Relaxed structures from a DFT study of these cases:
- a regular As-As bond with added 2 F near the interface of Al2O3 on As-terminated In0.5Ga0.5As(001)
- a regular As-As bond near the interface of Al2O3 on As-terminated In0.5Ga0.5As(001)

They can include metastable forms and reference structures, such as a clean host or a free molecule. Learned potentials proposed many of the starting structures, and made any amorphous part.

A periodic cell (Al58As56F2Ga24H4In24O81), relaxed in r2SCAN:
249
Lattice="11.849 0 0 0 11.7451 0 -0.5169 -0.4714 31.2563" pbc="T T T"
As 0.939 0.743 0.225
As 7.949 2.092 0.231
As 4.144 4.708 0.199
As 8.117 7.733 0.259
As 10.646 4.826 0.398
H 5.249 5.732 0.406
As 0.668 6.492 0.494
As 3.48 9.36 0.632
As 9.599 9.696 0.64
In 11.803 2.753 1.565
In 5.799 8.716 1.555
Ga 2.655 11.468 1.604
Ga 8.523 0.006 1.734
In 5.725 2.936 1.674
Ga 2.623 5.705 1.896
Ga 9.005 5.931 1.859
In 11.691 8.601 1.881
As 4.11 1.301 3.012
As 10.081 1.379 3.108
As 7.385 4.408 3.114
As 4.182 7.183 3.177
As 7.257 10.171 3.208
As 1.419 4.108 3.299
As 1.393 10.125 3.299
As 10.136 7.277 3.515
Ga 8.686 2.819 4.573
In 5.655 11.655 4.638
Ga 2.847 2.712 4.674
In 5.708 5.707 4.688
Ga 2.803 8.627 4.669
In 11.581 11.605 4.663
In 11.717 5.632 4.775
Ga 8.648 8.742 4.765
As 1.418 1.279 6.123
As 7.322 1.348 6.082
As 4.122 10.138 6.135
As 4.166 4.189 6.166
As 10.021 4.212 6.156
As 1.452 7.17 6.167
As 7.281 7.214 6.159
As 10.036 10.168 6.205
Ga 8.665 -0.103 7.603
In 5.761 2.755 7.646
In 11.669 2.756 7.595
Ga 2.787 5.68 7.6
Ga 8.666 5.731 7.592
In 11.659 8.636 7.613
In 5.707 8.687 7.638
Ga 2.753 11.565 7.615
As 4.137 1.278 9.091
As 10.055 1.314 9.073
As 1.401 4.245 9.069
As 7.326 4.274 9.096
As 4.123 7.158 9.065
As 10.033 7.175 9.077
As 1.4 10.106 9.096
As 7.323 10.162 9.083
Ga 2.77 2.771 10.519
Ga 8.717 2.803 10.522
In 11.607 5.672 10.542
Ga 2.749 8.589 10.532
Ga 8.674 8.673 10.539
In 11.643 11.584 10.547
In 5.748 -0.149 10.599
In 5.696 5.72 10.568
As 1.38 1.351 11.987
As 7.357 1.387 12.017
As 4.118 4.215 12.035
As 1.342 7.145 12
As 7.3 7.193 12.015
As 4.168 10.021 11.976
As 10.054 10.121 12.021
As 10.064 4.184 12.061
Ga 2.789 -0.196 13.289
Ga 2.643 5.619 13.448
Ga 8.645 5.681 13.431
Ga 8.75 -0.062 13.454
In 5.797 2.845 13.549
In 11.606 8.602 13.501
In -0.171 2.756 13.602
In 5.737 8.623 13.575
As 4.098 1.264 14.762
As 1.364 10.239 14.783
As 4.008 7.046 14.909
As 9.951 7.1 14.915
As 7.406 10.239 14.891
As 10.128 1.261 15.111
As 1.369 4.241 15.132
As 7.34 4.364 15.093
Ga 2.583 8.64 16.142
In 5.744 -0.001 16.302
Ga 2.746 2.527 16.41
Ga 8.787 8.75 16.368
Ga 8.77 2.847 16.476
In 11.402 5.62 16.538
In -0.088 -0.251 16.644
In 5.521 5.657 16.605
As 4.699 9.513 17.362
As 0.637 7.858 17.515
As 6.55 7.939 17.526
H 8.429 0.273 17.799
As 2.129 0.575 17.785
As 7.367 1.354 17.843
As 4.544 3.474 17.757
As 10.629 9.463 17.963
As 10.053 4.186 18.248
F 8.803 6.682 18.256
H 1.133 7.71 18.937
F 4.476 9.774 19.308
Al 3.014 3.961 19.453
O 1.408 4.658 19.746
O 9.584 -0.293 19.786
Al 8.607 5.818 19.765
O 6.81 5.942 19.805
Al -0.103 3.643 19.863
O 0.053 1.867 20.047
Al 6.881 7.872 19.992
Al 1.647 1.002 20.125
O 6.905 9.646 20.16
O 4.474 0.407 20.327
Al 7.465 1.75 20.311
Al 10.418 0.992 20.524
O 9.168 2.287 20.53
O 3.812 5.182 20.558
O 8.628 7.528 20.609
Al 8.276 10.673 20.578
Al 5.504 10.785 20.567
O 2.751 2.52 20.674
O 6.089 2.838 20.702
Al 4.506 2.003 20.791
Al 5.458 5.779 20.893
O 7.062 0.167 20.982
Al 2.114 5.856 21.038
O 5.416 7.543 21.129
O 1.228 -0.177 21.319
O 2.608 7.533 21.411
O 8.75 4.993 21.48
O 11.168 3.856 21.568
O 0.374 6.401 21.588
Al 9.808 8.269 21.74
O -0.328 8.905 21.892
O 9.091 9.892 21.943
Al 9.347 3.377 21.953
Al 4.098 8.351 22.032
O 4.696 10.061 22.038
O 10.541 0.686 22.3
O 6.258 5.162 22.401
Al 1.059 7.844 22.42
Al 0.66 10.395 22.415
O 4.425 2.692 22.515
Al 6.189 3.372 22.459
O 1.978 4.774 22.494
O 7.792 2.55 22.582
Al 0.176 5 22.612
Al 2.713 3.216 22.741
Al 7.983 5.931 22.832
O 9.364 7.143 23.062
O 1.931 9.374 23.066
Al 11.415 1.852 23.328
O 1.249 2.421 23.308
Al 9.758 10.859 23.255
O 10.086 2.995 23.63
Al 4.803 10.999 23.582
O 4.094 7.728 23.73
O 5.905 0.768 23.759
O 11.429 10.723 23.871
O 8.485 0.034 24.029
Al 7.492 1.501 23.995
O 3.547 0.54 24.118
O 1.235 7.262 24.11
O 7.105 7.055 24.227
O 6.15 3.179 24.302
O 8.34 4.864 24.314
O -0.401 5.15 24.304
Al 4.652 1.968 24.427
O 6.137 10.019 24.371
O 3.226 3.326 24.611
Al 2.586 8.555 24.582
O 9.058 9.43 24.569
Al 8.813 7.702 24.663
Al 5.407 7.207 24.774
Al 9.957 4.287 24.863
O 3.766 9.984 24.859
O -0.045 1.437 25.027
Al 7.718 10.453 24.968
Al 6.711 4.685 25.06
Al 1.529 2.424 25.202
O 5.128 5.499 25.25
Al 0.839 6.016 25.34
Al -0.115 -0.256 25.426
Al 3.028 -0.273 25.669
O 7.917 1.695 25.791
Al 3.63 4.634 25.803
O 2.513 5.924 25.953
O 9.551 6.953 26.014
Al 5.317 9.868 25.992
O 1.37 10.773 25.965
O 0.995 3.75 26.216
O 2.462 1.337 26.273
O 4.952 2.014 26.253
O 5.335 8.107 26.311
O 2.234 8.454 26.334
O 9.877 3.468 26.424
O 10.325 0.045 26.494
Al 9.543 1.678 26.587
O 7.104 10.277 26.605
Al 6.576 2.375 26.732
O 6.851 4.138 26.716
O 0.315 6.688 26.914
O 4.422 11.147 26.876
Al 10.618 7.543 27.245
O 11.158 9.248 27.274
O 3.514 3.874 27.449
Al 1.148 9.571 27.355
Al 3.513 2.056 27.525
Al 2.164 6.996 27.478
Al 1.123 3.684 27.966
Al 5.226 7.638 28.045
Al 10.624 10.82 27.998
Al 9.707 3.73 28.275
Al 6.777 4.868 28.322
O 3.854 6.549 28.259
Al 7.684 10.045 28.269
O 9.389 1.955 28.357
O 6.908 2.057 28.403
O 6.609 6.601 28.414
O 8.395 8.496 28.407
O 0.463 11.135 28.389
O 1.849 2.147 28.604
Al 4.757 11.248 28.641
O 11.366 4.126 28.664
O 8.482 4.93 28.748
O 1.704 5.308 28.708
O 1.784 8.456 28.672
O 9.05 11.137 28.724
O 10.357 6.781 28.848
O 4.718 9.181 28.775
O 4.459 1.365 28.896
Al 3.638 4.909 28.972
O 6.547 11.21 29.016
Al 8.451 6.877 29.087
Al 8.008 0.839 29.189
O 5.441 4.125 29.197
O 2.982 11.056 29.181
Al 1.555 0.476 29.344
Al -0.068 5.75 29.338
Al 3.076 9.292 29.582
Al 5.683 2.382 29.681
H 9.508 9.425 30.467

A periodic cell (Al58As56F2Ga24H4In24O81), relaxed in r2SCAN:
249
Lattice="11.849 0 0 0 11.7451 0 -0.5169 -0.4714 31.2563" pbc="T T T"
As 0.939 0.744 0.226
As 7.949 2.093 0.23
As 4.144 4.709 0.199
As 8.117 7.734 0.26
As 10.647 4.829 0.399
H 5.25 5.733 0.405
As 0.669 6.494 0.494
As 3.48 9.361 0.633
As 9.599 9.697 0.641
In 11.803 2.755 1.565
In 5.799 8.717 1.555
Ga 2.655 11.47 1.604
Ga 8.523 0.007 1.734
In 5.725 2.938 1.673
Ga 2.623 5.707 1.896
Ga 9.005 5.933 1.859
In 11.691 8.603 1.881
As 4.111 1.303 3.012
As 10.082 1.381 3.107
As 7.385 4.41 3.114
As 4.183 7.185 3.177
As 7.257 10.172 3.208
As 1.42 4.11 3.299
As 1.394 10.127 3.299
As 10.136 7.279 3.516
Ga 8.686 2.821 4.573
In 5.656 11.657 4.638
Ga 2.848 2.714 4.674
In 5.709 5.709 4.688
Ga 2.804 8.629 4.669
In 11.582 11.608 4.663
In 11.717 5.634 4.775
Ga 8.649 8.744 4.765
As 1.418 1.281 6.123
As 7.323 1.35 6.082
As 4.123 10.141 6.135
As 4.167 4.191 6.166
As 10.021 4.214 6.156
As 1.453 7.172 6.167
As 7.281 7.216 6.16
As 10.036 10.17 6.205
Ga 8.666 -0.101 7.603
In 5.762 2.757 7.646
In 11.67 2.759 7.595
Ga 2.788 5.683 7.6
Ga 8.667 5.733 7.592
In 11.659 8.639 7.613
In 5.708 8.689 7.638
Ga 2.754 11.567 7.615
As 4.138 1.28 9.091
As 10.056 1.316 9.073
As 1.402 4.247 9.069
As 7.327 4.276 9.096
As 4.124 7.16 9.065
As 10.034 7.177 9.077
As 1.401 10.108 9.096
As 7.324 10.164 9.083
In 11.644 -0.16 10.547
Ga 2.771 2.773 10.519
Ga 8.717 2.805 10.522
In 11.608 5.674 10.542
Ga 2.75 8.591 10.532
Ga 8.675 8.675 10.539
In 5.748 -0.147 10.599
In 5.697 5.722 10.568
As 1.381 1.353 11.987
As 7.358 1.389 12.017
As 4.119 4.217 12.035
As 1.343 7.147 12
As 7.301 7.195 12.015
As 4.169 10.023 11.975
As 10.055 10.122 12.021
As 10.064 4.186 12.06
Ga 2.789 -0.195 13.289
Ga 2.644 5.621 13.447
Ga 8.645 5.683 13.431
Ga 8.751 -0.06 13.453
In 5.798 2.847 13.55
In 11.607 8.604 13.501
In -0.17 2.758 13.602
In 5.737 8.625 13.575
As 4.099 1.266 14.762
As 1.366 10.239 14.783
As 4.009 7.047 14.908
As 9.952 7.102 14.915
As 7.407 10.241 14.89
As 10.129 1.262 15.11
As 1.369 4.242 15.132
As 7.341 4.365 15.093
Ga 2.583 8.64 16.142
In 5.745 0 16.302
Ga 2.746 2.528 16.41
Ga 8.787 8.751 16.367
Ga 8.771 2.847 16.476
In 11.402 5.621 16.538
In -0.087 -0.251 16.643
In 5.521 5.658 16.605
As 4.699 9.513 17.362
As 0.637 7.857 17.515
As 6.551 7.94 17.526
H 8.429 0.272 17.799
As 2.13 0.575 17.785
As 7.368 1.354 17.843
As 4.544 3.475 17.757
As 10.63 9.463 17.962
As 10.053 4.186 18.248
F 8.805 6.682 18.257
H 1.13 7.709 18.938
F 4.477 9.774 19.307
Al 3.013 3.96 19.453
O 1.408 4.657 19.746
O 9.584 -0.295 19.787
Al 8.607 5.817 19.765
O 6.809 5.941 19.804
Al -0.104 3.641 19.864
O 0.052 1.866 20.047
Al 6.88 7.871 19.992
Al 1.646 1.001 20.125
O 6.905 9.645 20.161
O 4.474 0.406 20.327
Al 7.465 1.749 20.311
Al 10.418 0.991 20.524
O 9.168 2.286 20.53
O 3.811 5.181 20.558
O 8.626 7.526 20.611
Al 8.275 10.672 20.578
Al 5.504 10.784 20.567
O 2.75 2.519 20.674
O 6.089 2.837 20.702
Al 4.506 2.003 20.791
Al 5.457 5.778 20.892
O 7.062 0.166 20.982
Al 2.114 5.854 21.038
O 5.415 7.542 21.128
O 1.227 -0.178 21.318
O 2.607 7.532 21.411
O 8.75 4.991 21.479
O 11.167 3.854 21.568
O 0.374 6.399 21.588
Al 9.807 8.268 21.741
O -0.329 8.903 21.892
O 9.09 9.89 21.944
Al 9.347 3.375 21.954
Al 4.097 8.35 22.032
O 4.695 10.06 22.038
O 10.54 0.685 22.3
O 6.258 5.161 22.401
Al 1.058 7.842 22.42
Al 0.659 10.393 22.415
O 4.425 2.69 22.515
Al 6.188 3.37 22.459
O 1.977 4.773 22.494
O 7.791 2.549 22.581
Al 0.175 4.998 22.613
Al 2.712 3.215 22.741
Al 7.983 5.929 22.832
O 9.363 7.141 23.063
O 1.93 9.373 23.066
Al 11.414 1.851 23.328
O 1.248 2.42 23.308
Al 9.757 10.857 23.256
O 10.085 2.994 23.63
Al 4.802 10.998 23.582
O 4.093 7.726 23.73
O 5.904 0.767 23.759
O 11.428 10.722 23.871
O 8.484 0.032 24.029
Al 7.492 1.499 23.995
O 3.546 0.538 24.118
O 1.234 7.261 24.11
O 7.104 7.053 24.229
O 6.15 3.178 24.302
O 8.34 4.862 24.313
O -0.402 5.149 24.304
Al 4.651 1.967 24.427
O 6.136 10.017 24.371
O 3.225 3.325 24.61
Al 2.585 8.553 24.582
O 9.057 9.429 24.569
Al 8.812 7.7 24.664
Al 5.406 7.205 24.775
Al 9.956 4.285 24.862
O 3.765 9.983 24.859
O -0.045 1.435 25.027
Al 7.717 10.452 24.968
Al 6.71 4.685 25.059
Al 1.528 2.422 25.202
O 5.127 5.498 25.25
Al 0.838 6.015 25.34
Al -0.116 -0.257 25.426
Al 3.027 -0.274 25.669
O 7.917 1.694 25.79
Al 3.629 4.633 25.802
O 2.512 5.923 25.953
O 9.55 6.951 26.014
Al 5.316 9.867 25.992
O 1.369 10.771 25.965
O 0.995 3.749 26.216
O 2.461 1.335 26.273
O 4.951 2.013 26.252
O 5.334 8.106 26.312
O 2.233 8.453 26.334
O 9.877 3.467 26.423
O 10.324 0.043 26.494
Al 9.543 1.677 26.587
O 7.103 10.276 26.604
Al 6.575 2.375 26.731
O 6.851 4.137 26.716
O 0.314 6.687 26.914
O 4.422 11.145 26.876
Al 10.617 7.542 27.246
O 11.157 9.246 27.273
O 3.513 3.873 27.449
Al 1.147 9.569 27.355
Al 3.512 2.055 27.525
Al 2.163 6.995 27.478
Al 1.123 3.683 27.966
Al 5.225 7.637 28.045
Al 10.623 10.819 27.998
Al 9.706 3.728 28.274
Al 6.776 4.867 28.321
O 3.853 6.547 28.259
Al 7.683 10.044 28.269
O 9.389 1.954 28.357
O 6.907 2.055 28.402
O 6.608 6.599 28.414
O 8.394 8.495 28.407
O 0.462 11.134 28.389
O 1.849 2.146 28.603
Al 4.756 11.246 28.64
O 11.366 4.125 28.664
O 8.482 4.929 28.747
O 1.703 5.306 28.708
O 1.783 8.455 28.672
O 9.049 11.136 28.724
O 10.356 6.78 28.848
O 4.718 9.18 28.775
O 4.458 1.363 28.896
Al 3.637 4.908 28.972
O 6.546 11.209 29.016
Al 8.45 6.875 29.087
Al 8.008 0.838 29.189
O 5.44 4.123 29.196
O 2.981 11.055 29.181
Al 1.554 0.475 29.343
Al -0.069 5.748 29.339
Al 3.075 9.291 29.582
Al 5.682 2.38 29.68
H 9.508 9.425 30.468

A periodic cell (Al58As56F2Ga24H4In24O81), relaxed in r2SCAN:
249
Lattice="11.849 0 0 0 11.7451 0 -0.5169 -0.4714 31.2563" pbc="T T T"
As 7.951 2.134 0.131
As 4.181 4.738 0.167
As 0.947 0.754 0.263
As 10.674 4.85 0.328
H 5.275 5.782 0.333
As 0.685 6.524 0.299
As 8.143 7.796 0.264
As 9.664 9.738 0.616
As 3.516 9.408 0.685
In -0.014 2.811 1.546
In 5.78 2.983 1.623
In 5.842 8.759 1.573
Ga 2.692 11.519 1.633
Ga 8.573 0.05 1.692
Ga 2.621 5.773 1.797
Ga 9.081 5.948 1.832
In 11.793 8.589 1.793
As 4.181 1.349 3.001
As 10.127 1.42 3.088
As 7.45 4.436 3.09
As 4.226 7.198 3.15
As 7.33 10.21 3.201
As 1.481 4.165 3.259
As 1.43 10.136 3.29
As 10.221 7.317 3.469
In 5.73 -0.044 4.625
Ga 2.919 2.768 4.643
Ga 8.752 2.856 4.565
Ga 2.874 8.659 4.649
In 11.639 11.64 4.642
In 5.785 5.747 4.662
Ga 8.738 8.766 4.741
In -0.058 5.676 4.752
As 1.503 1.308 6.101
As 7.406 1.377 6.083
As 10.116 4.239 6.149
As 4.206 10.172 6.126
As 4.262 4.22 6.15
As 1.545 7.195 6.159
As 7.392 7.225 6.154
As 10.115 10.191 6.196
Ga 8.759 -0.076 7.598
In -0.079 2.784 7.588
In 5.861 2.797 7.642
Ga 2.905 5.718 7.585
Ga 8.784 5.743 7.613
In -0.103 8.659 7.593
In 5.828 8.732 7.605
Ga 2.847 11.604 7.615
As 1.528 4.271 9.049
As 4.281 7.182 9.04
As 4.256 1.318 9.102
As 10.159 1.329 9.075
As 7.459 4.261 9.128
As 10.169 7.189 9.109
As 1.483 10.121 9.085
As 7.438 10.186 9.093
Ga 2.902 2.83 10.523
Ga 2.887 8.614 10.47
Ga 8.796 8.694 10.548
In -0.117 -0.15 10.557
In 5.895 -0.091 10.609
Ga 8.85 2.782 10.582
In -0.072 5.683 10.566
In 5.867 5.763 10.57
As 1.483 1.395 11.946
As 4.237 10.103 11.905
As 4.296 4.266 12.046
As 1.618 7.101 11.99
As 7.514 1.355 12.143
As 10.232 4.183 12.085
As 7.473 7.219 12.059
As 10.16 10.119 12.071
Ga 2.903 -0.089 13.269
In 0.03 8.616 13.358
In 5.718 8.613 13.438
Ga 8.855 5.695 13.468
Ga 8.888 -0.138 13.636
In -0.024 2.726 13.643
In 5.954 2.924 13.587
Ga 2.915 5.636 13.584
As 4.24 1.348 14.744
As 1.542 10.234 14.689
As 10.486 6.955 14.826
As 7.163 10.244 14.911
As 7.546 4.415 15.121
As 4.248 7.157 15.075
As 10.274 1.254 15.224
As 1.647 4.097 15.159
Ga 2.974 8.96 16.182
In 5.606 -0.034 16.434
In 6.43 6.458 16.446
Ga 3.056 2.492 16.524
Ga 8.94 2.931 16.593
In 0.04 5.562 16.583
Ga 9.758 8.361 16.612
In 0.043 11.303 16.553
As 7.485 8.895 16.93
As 1.249 7.753 17.501
H 8.438 0.298 17.748
As 7.402 1.402 17.774
As 2.149 0.522 17.851
As 3.852 10.446 17.947
As 4.604 3.563 18.028
As 10.174 4.42 18.192
As 11.302 9.263 18.191
F 7.53 5.793 18.385
F 5.391 7.458 18.646
H 1.884 7.525 18.856
Al 2.93 4.072 19.512
O 9.563 11.331 19.699
O 1.301 4.698 19.813
Al 8.56 5.88 19.797
O 0.017 1.804 19.936
Al -0.175 3.611 19.881
O 9.373 7.383 20.094
Al 6.136 7.997 20.064
O 6.66 9.642 20.149
Al 1.642 1.012 20.202
Al 7.468 1.722 20.23
O 4.45 0.507 20.323
Al 10.392 0.88 20.462
Al 4.492 2.189 20.48
O 9.171 2.19 20.503
Al 8.219 10.562 20.456
O 2.615 2.545 20.7
O 6.163 2.834 20.694
O 3.69 5.23 20.708
O 6.933 6.519 20.715
Al 5.494 10.973 20.742
O 7.095 0.131 20.951
Al 1.931 5.854 21.133
O 1.232 -0.197 21.35
O 8.643 4.809 21.316
Al 5.222 5.935 21.251
O 4.897 7.675 21.301
O 2.31 7.535 21.47
Al 9.853 8.147 21.545
O 11.112 3.751 21.586
O 0.165 6.324 21.783
O 9.009 9.742 21.807
Al 9.296 3.27 21.94
O 11.468 8.915 21.913
O 4.526 10.182 22.06
O 10.538 0.573 22.236
Al 3.624 8.557 22.199
O 4.375 2.703 22.42
Al 0.605 10.38 22.415
Al 6.124 3.252 22.466
Al 7.831 5.84 22.523
Al 0.855 7.789 22.531
O 7.761 2.478 22.601
O 1.889 4.749 22.561
O 6.099 5.067 22.551
Al 2.654 3.163 22.662
Al 0.094 4.85 22.714
O 9.049 7.136 22.841
O 1.948 9.364 23.038
Al 9.663 10.638 23.203
Al 11.363 1.764 23.286
O 1.167 2.405 23.256
O 10.051 2.924 23.628
Al 4.698 11.042 23.627
O 5.838 0.765 23.729
O 3.849 7.738 23.828
O 11.339 10.608 23.869
O 8.427 -0.095 23.963
Al 7.473 1.396 23.964
O 8.289 4.877 24.127
O 3.471 0.558 24.16
O 6.082 3.177 24.324
O 0.957 7.449 24.28
Al 4.586 1.995 24.419
O 11.348 5.132 24.38
O 6.89 6.889 24.429
O 6.018 9.999 24.356
O 8.921 9.285 24.454
O 3.129 3.267 24.579
Al 8.651 7.536 24.552
Al 2.425 8.606 24.701
Al 9.823 4.258 24.816
Al 5.167 7.184 24.849
Al 6.58 4.863 24.869
O 3.664 9.996 24.897
Al 7.633 10.349 24.908
O -0.048 1.325 24.957
Al 1.48 2.35 25.174
O 4.88 5.472 25.222
Al -0.19 -0.339 25.403
Al 0.582 6.146 25.457
Al 2.956 -0.275 25.715
O 7.884 1.664 25.72
Al 3.404 4.614 25.765
O 9.567 6.954 25.895
O 2.276 5.911 25.972
Al 5.241 9.862 26
O 1.303 10.699 25.958
O 4.893 2.007 26.236
O 0.936 3.618 26.236
O 2.388 1.296 26.323
O 9.768 3.468 26.391
O 5.192 8.119 26.354
O 2.161 8.426 26.442
O 10.279 0.052 26.478
Al 9.484 1.68 26.551
Al 6.533 2.493 26.556
O 6.806 4.267 26.562
O 7.058 10.21 26.558
O 4.374 11.136 26.895
O 0.144 6.692 27.155
Al 10.271 7.696 27.323
O 11.084 9.293 27.299
O 3.434 3.854 27.415
Al 1.074 9.555 27.431
Al 3.489 2.044 27.512
Al 2.109 6.966 27.552
Al 1.081 3.631 27.97
Al 10.603 10.887 28.005
Al 5.144 7.653 28.079
O 6.884 2.085 28.242
Al 9.643 3.73 28.249
Al 6.719 4.915 28.195
O 8.496 8.444 28.203
Al 7.692 10.011 28.198
O 9.367 1.937 28.329
O 3.805 6.535 28.259
O 6.563 6.654 28.427
O 0.442 11.152 28.409
O 11.307 4.156 28.585
Al 4.731 11.246 28.649
O 1.834 2.14 28.656
O 8.394 4.915 28.711
O 1.692 5.277 28.665
O 9.011 11.123 28.699
O 1.728 8.457 28.762
O 4.674 9.186 28.826
O 4.451 1.361 28.884
Al 3.601 4.876 28.932
O 10.192 6.785 28.877
O 6.539 11.18 28.95
Al -0.111 5.862 29.008
Al 7.948 0.846 29.087
O 5.409 4.138 29.088
Al 8.366 6.863 29.117
O 2.958 11.065 29.209
Al 1.542 0.485 29.377
Al 5.706 2.408 29.562
Al 3.035 9.309 29.634
H 9.543 9.46 30.432
